Simulation summary

With r²SCAN+rVV10, we obtain for the (013) surface of ThNi3B [Imma] (no spin) a work function of 4.07 eV.